DFT results

ordered In$_{0.4}$Ga$_{0.6}$P (space group R3m), Hg incorporated on the In sublattice (site 2 of 2), doped with 25% mercury by DFT-PBEsol (remark: doubtful: the k-mesh, or the interpolation on it, may be too coarse) → lattice parameter along the a axis 3.984 Å, unit-cell parameter c 48.54 Å, ⟨d⟩ from the doped site to its 4 NNs 2.524 Å, relative change in mean atomic volume 0.255 %
FeMn (space group Pm$\bar{3}$m), Ni incorporated on the Mn sublattice, doped with 6.25% nickel by DFT-PBEsol → DOS near E$_{F}$ (about ±0.4 eV) 1.359 states/eV per atom, degree of spin polarisation around E$_{F}$ 41.14 %, net μ$_{spin}$ per cell 48.6 Bohr magnetons, maximum site-projected spin moment 1.873 Bohr magnetons
AuSb$_{2}$ (gold diantimonide) (space group Pa$\bar{3}$), (001) surface plane, 13.3 Å thin film by PBE+D4 → vacuum work function 4.4 eV
ordered Mg$_{0.625}$Zn$_{0.375}$O (space group I4/mmm) by PET-MAD-S 1.6 (machine-learned potential) → E$_{mix}$ (ref. ZnO and MgO, both Fm$\bar{3}$m) -3.682 meV/atom
Ba$_{2}$ZrTaO$_{6}$ (space group Fm$\bar{3}$m), Hf incorporated on the Zr sublattice, 1-in-4 replacement by DFT-PBE (remark: doubtful) → DOS near E$_{F}$ (about ±0.4 eV) 0.179 states/eV per atom
ZrVP (space group Pnma), neutral antisite vanadium on the P sublattice, 24-atom supercell by DFT-r2SCAN → average outward relaxation of the first-neighbor shell around the defect 0.030 Å, largest displacement magnitude among host-lattice atoms 0.088 Å
ZnSiP$_{2}$ (zinc silicon phosphide) (space group R3m), O incorporated on the P sublattice (next to 1 Si and 3 Zn), 1-in-14 replacement by DFT-PBEsol → lattice parameter along the a axis 3.730 Å, unit-cell parameter c 18.21 Å, ⟨d⟩ from the doped site to its 4 NNs 2.047 Å, relative change in mean atomic volume -3.342 %
LaRu$_{3}$SiGe (space group P6$_{3}$/mmc) by DFT-PBEsol (remark: doubtful: the cell and its end members may not have kept one structure) → E$_{mix}$ (ref. LaRu$_{3}$Ge$_{2}$ and LaRu$_{3}$Si$_{2}$, both P6/mmm) 7.570 meV/atom
Au5Cd8 (space group I-43m), Ag substituting for Au (13-fold site), 1 in 10 by DFT-r2SCAN (remark: doubtful) → DOS near E$_{F}$ (about ±0.4 eV) 0.206 states/eV per atom
Al$_{2}$O$_{3}$ (alumina) (space group R3m), (11$\bar{2}$0) surface plane, 10.6 Å thin film by DFT-r2SCAN → specific surface energy 1.7 J m⁻² [lab value: Al2O3 (phase not stated): mean surface energy = 0.905 J/m² (face)]
HgBa$_{2}$CuO$_{4}$ (space group P4/mmm), neutral vacancy on the O sublattice (5-fold site), 32-atom supercell by DFT-PBEsol → average outward relaxation of the first-neighbor shell around the defect -0.113 Å, largest displacement magnitude among host-lattice atoms 0.146 Å
(001)-oriented tetragonal tungsten disilicide surface (space group I4/mmm), 11.7 Å thin film by WC (remark: doubtful: it includes the strain energy of another functional's geometry) → specific surface energy 2.7 J m⁻²
B2 ScRu (space group Pm-3m), (110) surface, 18.2 Å film by DFT-PBE → specific surface energy 1.9 J m⁻²
ordered Al$_{0.625}$In$_{0.375}$P$_{0.375}$As$_{0.25}$Sb$_{0.375}$ (space group Pm) by DFT-PBEsol → E$_{form}$ -0.2 eV atom⁻¹
Al$_{6}$As$_{2}$PSb$_{3}$ (space group Cm) by DFT-PBEsol → lattice parameter along the a axis 7.205 Å, lattice parameter b 12.48 Å, unit-cell parameter c 7.230 Å, density 3.834 g/cc, mean nearest-neighbour (NN) spacing 2.480 Å, β (conventional cell) 109.4 deg
Mg$_{2}$AsH (space group P4/mmm), Se incorporated on the As sublattice, 1-in-8 replacement by SCAN → DOS near E$_{F}$ (about ±0.4 eV) 0.063 states/eV per atom